Calculated properties

PBEsol predicts that BaCa2AlO4F in I4/mcm has a volume of 13 Å³/atom.
LDA predicts that NpAu2Ge2 in I4/mmm (remark: not the ground state) has a volume of 19 Å³/atom.